Simulation summary

Sr2Pt3Zn6 (space group P-62m) / r2SCAN meta-GGA / volume per atom: 19.6 Å3/atom
Y3Fe8Co (space group R-3m) / r2SCAN meta-GGA / volume per atom: 15.6 Å3/atom
PbTe5O11 (space group C2/c) / r2SCAN meta-GGA / volume per atom: 16.2 Å3/atom
KSc3Te5 (space group C2/m) / r²SCAN+rVV10 / volume per atom: 31.8 Å3/atom
La3Rh2Au2Ge4 (space group Immm) / r2SCAN meta-GGA / volume per atom: 21.4 Å3/atom
Mg2Pd2Au (space group C2/m) / r2SCAN meta-GGA / volume per atom: 16.2 Å3/atom
Li5SiN3 (space group C2/c) / r2SCAN meta-GGA / volume per atom: 8.5 Å3/atom
RbNaPtCl6 (space group P312) / r²SCAN+rVV10 / volume per atom: 29.8 Å3/atom
MgTa3Ru4 (space group Pmmm) / r2SCAN meta-GGA / volume per atom: 15.4 Å3/atom
La4Ir2Pd (space group C2/m) / r2SCAN meta-GGA / volume per atom: 29.5 Å3/atom
Sr2ZnNi2(PO4)4 (space group P1) / r²SCAN+U / volume per atom: 12.1 Å3/atom
MnZrSe4 (space group P2/m) / r²SCAN+rVV10 / volume per atom: 23.4 Å3/atom